First-principles data

bare W(110), (cyclopentadienyl)tris(dimethylamido)hafnium adsorbed on a full inhibitor layer of butyl(dimethylamino)dimethylsilane (bound by SiMe2(nBu)(NMe2) → SiC8H20N* + ½ H2; 2.0 per nm²), 1.48 nm² cell
functional: transition-state theory on rev-vdW-DF2//r2SCAN+rVV10
remark: not checked against measurements; with estimated vibrations
Arrhenius activation energy E_a,des for desorption of the intact molecule, T = 250 °C: 0.72 eV
log10(k_des/s⁻¹) for molecular desorption at 150 °C: 10.5
log10(k_des/s⁻¹) for molecular desorption at 250 °C: 12.2

amorphous Al2O3 with 7.2 OH per nm², tetrakis(dimethylamido)hafnium adsorbed on a full inhibitor layer of butylphosphonic acid (bound by BuPO3H2 + OH* → PC4H10O3* + H2O; 5.4 per nm²), less one molecule per cell,, 1.11 nm² cell
functional: transition-state theory on optB88-vdW//r2SCAN+rVV10
remark: not checked against measurements; one patch of a glass that a learned potential made; the reference layer relaxed to a lower form; the slab has a lower form; with estimated vibrations
Arrhenius activation energy E_a,des for desorption of the intact molecule, T = 250 °C: 1.12 eV
log10(k_des/s⁻¹) for molecular desorption at 150 °C: 5.8
log10(k_des/s⁻¹) for molecular desorption at 250 °C: 8.3
log10(k_des/s⁻¹) for molecular desorption at 350 °C: 10.0

amorphous SiO2 with 4.1 OH per nm², RuO4 adsorbed on a full inhibitor layer of acetic acid (bound by AcOH + OH* → C2H3O2* + H2O; 3.4 per nm²), 1.45 nm² cell
functional: transition-state theory on optB88-vdW//r2SCAN+rVV10
remark: not checked against measurements; one patch of a glass that a learned potential made; the slab has a lower form; with estimated vibrations
Arrhenius activation energy E_a,des for desorption of the intact molecule, T = 250 °C: 0.51 eV
log10(k_des/s⁻¹) for molecular desorption at 150 °C: 9.2
log10(k_des/s⁻¹) for molecular desorption at 250 °C: 10.4
log10(k_des/s⁻¹) for molecular desorption at 350 °C: 11.2

amorphous Si₃N₄ with surface densities of 4.3 NH₂ and 4.3 NH per nm², bis(ethylcyclopentadienyl)ruthenium adsorbed on a full inhibitor layer of acetic acid (bound by AcOH + NH2* → C2H3O2* + NH3; 4.3 per nm²), less one molecule per cell,, in-plane cell area 1.16 nm²
functional: transition-state theory on ωB97M-V//r2SCAN+rVV10
remark: not checked against measurements; one patch of a glass that a learned potential made; the slab has a lower form; with estimated vibrations
Arrhenius activation energy E_a,des for desorption of the intact molecule, T = 250 °C: 1.01 eV
log10(k_des/s⁻¹) for molecular desorption at 150 °C: 6.2
log10(k_des/s⁻¹) for molecular desorption at 250 °C: 8.5
log10(k_des/s⁻¹) for molecular desorption at 350 °C: 10.0

amorphous TiO2 with 4.1 OH per nm², HfCl4 adsorbed on a full inhibitor layer of ethanol (bound by EtOH + OH* → C2H5O* + H2O; 4.1 per nm²), less one molecule per cell,, 1.46 nm² cell
functional: transition-state theory on HSE06-D3(BJ)//r2SCAN+rVV10
remark: not checked against measurements; one patch of a glass that a learned potential made; with estimated vibrations
Arrhenius activation energy E_a,des for desorption of the intact molecule, T = 250 °C: 2.13 eV
log10(k_des/s⁻¹) for molecular desorption at 150 °C: -7.6
log10(k_des/s⁻¹) for molecular desorption at 250 °C: -2.7
log10(k_des/s⁻¹) for molecular desorption at 350 °C: 0.6

clean (110) facet of Mo, MoCl5 adsorbed on a full inhibitor layer of acetic acid (bound by AcOH → C2H3O* + O* + ½ H2; 3.9 per nm²), less one molecule per cell,, in-plane cell area 1.54 nm²
functional: transition-state theory on rev-vdW-DF2//r2SCAN+rVV10
remark: not checked against measurements; with estimated vibrations
Arrhenius activation energy E_a,des for desorption of the intact molecule, T = 400 °C: 2.96 eV
log10(k_des/s⁻¹) for molecular desorption at 250 °C: -10.5
log10(k_des/s⁻¹) for molecular desorption at 400 °C: -4.1
log10(k_des/s⁻¹) for molecular desorption at 550 °C: -0.1

amorphous HfO2 with 6.7 OH per nm², HfI4 adsorbed on a full inhibitor layer of butanethiol (bound by BuSH + OH* → C4H9S* + H2O; 3.3 per nm²), less one molecule per cell,, 1.19 nm² cell
functional: transition-state theory on HSE06-D3(BJ)//r2SCAN+rVV10
remark: not checked against measurements; one patch of a glass that a learned potential made; with estimated vibrations
Arrhenius activation energy E_a,des for desorption of the intact molecule, T = 250 °C: 2.04 eV
log10(k_des/s⁻¹) for molecular desorption at 150 °C: -5.4
log10(k_des/s⁻¹) for molecular desorption at 250 °C: -0.7
log10(k_des/s⁻¹) for molecular desorption at 350 °C: 2.4

clean (0001) facet of Ru, bis(ethylcyclopentadienyl)ruthenium adsorbed on a full inhibitor layer of 1,2,4-triazole (bound by triazole → C2H3N3*; 3.8 per nm²), in-plane cell area 1.57 nm²
functional: transition-state theory on rev-vdW-DF2//r2SCAN+rVV10
remark: not checked against measurements; with estimated vibrations
Arrhenius activation energy E_a,des for desorption of the intact molecule, T = 250 °C: 0.59 eV
log10(k_des/s⁻¹) for molecular desorption at 150 °C: 11.2
log10(k_des/s⁻¹) for molecular desorption at 250 °C: 12.5

bare TiN(100), SiH2I2 adsorbed, 1.16 nm² cell
functional: transition-state theory on optB88-vdW//r2SCAN+rVV10
remark: not checked against measurements
Arrhenius activation energy E_a,des for desorption of the intact molecule, T = 250 °C: 2.30 eV
log10(k_des/s⁻¹) for molecular desorption at 150 °C: -10.9
log10(k_des/s⁻¹) for molecular desorption at 250 °C: -5.6
log10(k_des/s⁻¹) for molecular desorption at 350 °C: -2.1
log10(k_des/s⁻¹) for molecular desorption at 450 °C: 0.5